Computed values

- In3Al2P4Sb (space group Imm2), +1.6% uniaxial strain along [100], other dimensions held: DFT-PBEsol minimum optical phonon frequency ω_min at the Γ point (imaginary modes negative) 42.14 cm-1
- CuI (space group C2/m): r²SCAN+D3(BJ) minimum optical phonon frequency ω_min at the Γ point (imaginary modes negative) -58.13 cm-1
- ZrSn2Se6 (space group P-3m1, no. 164), on the lattice of ZrPt2Se6: rVV10 minimum optical phonon frequency ω_min at the Γ point (imaginary modes negative) 35.06 cm-1
- InGaB2N4 (space group Amm2, no. 38): DFT-PBEsol minimum optical phonon frequency ω_min at the Γ point (imaginary modes negative) 119.1 cm-1
- BaAl2Zn2 (space group I4/mmm, no. 139): DFT-HSE06 minimum optical phonon frequency ω_min at the Γ point (imaginary modes negative) 97.34 cm-1
- YCuGe (space group P6_3mc, no. 186), on the lattice of YAuGe: DFT-PBEsol minimum optical phonon frequency ω_min at the Γ point (imaginary modes negative) 82.35 cm-1
- Sn2Si3C4Ge (space group P3m1, no. 156): DFT-r2SCAN minimum optical phonon frequency ω_min at the Γ point (imaginary modes negative) 72.85 cm-1
- Ti2TaNbC4 (space group P2/m, no. 10): PET-OMat-S (machine-learned potential) minimum optical phonon frequency ω_min at the Γ point (imaginary modes negative) 146.7 cm-1
- CsAg2Br3 (space group Immm, no. 71), on the lattice of CsAg2Cl3: DFT-r2SCAN minimum optical phonon frequency ω_min at the Γ point (imaginary modes negative) 17.70 cm-1
- delafossite AgInO2, -2% uniaxial strain along [11-20]: DFT-r2SCAN minimum optical phonon frequency ω_min at the Γ point (imaginary modes negative) 79.56 cm-1
- AgInAt4 (space group I-4, no. 82): DFT (LDA) minimum optical phonon frequency ω_min at the Γ point (imaginary modes negative) 22.04 cm-1
- ZrVNbN3 (space group P3m1, no. 156), on the lattice of ZrTiNbN3: MACE-MPA-0 (machine-learned potential) minimum optical phonon frequency ω_min at the Γ point (imaginary modes negative) 84.55 cm-1
- AgSeO3 (space group P2_1/m, no. 11), +1.5% biaxial strain in the (001) plane: DFT-HSE06 minimum optical phonon frequency ω_min at the Γ point (imaginary modes negative) -187.9 cm-1
- Sr4Sc4In3Ga (space group I4mm, no. 107), -2% uniaxial strain along [110]: DFT-r2SCAN minimum optical phonon frequency ω_min at the Γ point (imaginary modes negative) 62.88 cm-1
- K2GaYO4 (space group P2/m, no. 10): DFT-r2SCAN (remark: doubtful: two programs disagree under PBEsol) minimum optical phonon frequency ω_min at the Γ point (imaginary modes negative) -32.36 cm-1
- V6Mo (space group R-3, no. 148), +1.5% biaxial strain in the (0001) plane: DFT-r2SCAN minimum optical phonon frequency ω_min at the Γ point (imaginary modes negative) 153.8 cm-1
- Ba2LaBiO6 (space group C2/m, no. 12): DFT-r2SCAN minimum optical phonon frequency ω_min at the Γ point (imaginary modes negative) 56.19 cm-1, ε∞ (isotropic average) 4.445, polarization-averaged long-wavelength refractive index 2.108
- Sr2FeAuP2 (space group P-6m2, no. 187): HISS (remark: not the ground state; doubtful: the run may have ended in a false, metastable or unconverged electronic or spin state) minimum optical phonon frequency ω_min at the Γ point (imaginary modes negative) -286.6 cm-1
- YPd5Ga (space group P4/mmm): DFT-PBEsol minimum optical phonon frequency ω_min at the Γ point (imaginary modes negative) 93.89 cm-1, phonon resistivity ρph perpendicular to c at T = 300 K 10.46 micro-ohm cm, ρc (phonon-limited, 300 K) 11.67 micro-ohm cm, electron-phonon coupling parameter 0.159, electronic mean free path ℓ at 300 K 17.21 nm
- CsRbS2 (space group Imm2): DFT-r2SCAN minimum optical phonon frequency ω_min at the Γ point (imaginary modes negative) 56.10 cm-1, isotropic average of the lattice thermal conductivity tensor at 300 K 1.065 W m⁻¹ K⁻¹, isotropic average of the lattice thermal conductivity tensor at 300 K in the absence of isotopic disorder 1.063 W m⁻¹ K⁻¹
- Cs2LaBiS4 (space group P2/m), on the lattice of Rb2LaBiS4: DFT-PBEsol minimum optical phonon frequency ω_min at the Γ point (imaginary modes negative) 41.84 cm-1, ε∞ (isotropic average) 6.436, polarization-averaged long-wavelength refractive index 2.537
- Sc3Ru2Al (space group P4/mmm): PET-OMAD-S (machine-learned potential) minimum optical phonon frequency ω_min at the Γ point (imaginary modes negative) 105.6 cm-1
- ScTlGeF6 (space group P312, no. 149): PET-MAD-S 1.6 (machine-learned potential) minimum optical phonon frequency ω_min at the Γ point (imaginary modes negative) -119.4 cm-1
- TlGaF4 (space group P4/mmm, no. 123): DFT-PBEsol minimum optical phonon frequency ω_min at the Γ point (imaginary modes negative) -36.71 cm-1
- Ca2MgO3 (space group Immm, no. 71), at 3 GPa: DFT-r2SCAN minimum optical phonon frequency ω_min at the Γ point (imaginary modes negative) 73.33 cm-1, ε∞ (isotropic average) 3.442, polarization-averaged long-wavelength refractive index 1.855
- TaNb2W2Mo (space group Amm2, no. 38): PET-OMAD-S (machine-learned potential) minimum optical phonon frequency ω_min at the Γ point (imaginary modes negative) 112.9 cm-1
- Ba3In2O5Se (space group P4/mmm, no. 123): HSE12s minimum optical phonon frequency ω_min at the Γ point (imaginary modes negative) 49.22 cm-1
- In5PAs4 (space group Imm2, no. 44): DFT-r2SCAN minimum optical phonon frequency ω_min at the Γ point (imaginary modes negative) 46.67 cm-1, isotropic average of the lattice thermal conductivity tensor at 300 K 24.42 W m⁻¹ K⁻¹, isotropic average of the lattice thermal conductivity tensor at 300 K in the absence of isotopic disorder 24.46 W m⁻¹ K⁻¹; vs experimental value: InAs0.8P0.2 (alloy, F-43m): thermal conductivity = 0.15 W/(cm K), or 15 W/(m K) (polycrystal, 300 K, melt-grown)
- Cu3AsTe4 (space group I-42m, no. 121), +1% uniaxial strain along [100]: DFT-r2SCAN (remark: metallic, and in good metals electrons carry most of the heat; the lattice part leaves out scattering by electrons, so may be too high) minimum optical phonon frequency ω_min at the Γ point (imaginary modes negative) 56.80 cm-1, isotropic average of the lattice thermal conductivity tensor at 300 K 6.009 W m⁻¹ K⁻¹, lattice thermal conductivity perpendicular to the c axis at 300 K 6.386 W m⁻¹ K⁻¹, c-axis component of the lattice thermal conductivity tensor at 300 K 5.255 W m⁻¹ K⁻¹, isotropic average of the lattice thermal conductivity tensor at 300 K in the absence of isotopic disorder 6.104 W m⁻¹ K⁻¹; vs experimental value: unstrained Cu3AsTe4 (phase not stated): thermal conductivity = 5.9 W/(m K) (300 K)
- HfNbVN3 (space group P312, no. 149): DFT-PBEsol minimum optical phonon frequency ω_min at the Γ point (imaginary modes negative) 136.3 cm-1
- Ti4N4At3Br (space group Fmm2, no. 42): rVV10 minimum optical phonon frequency ω_min at the Γ point (imaginary modes negative) 41.41 cm-1
- double perovskite Ca3WO6, -1.2% biaxial strain in the (100) plane: DFT-PBEsol minimum optical phonon frequency ω_min at the Γ point (imaginary modes negative) 73.31 cm-1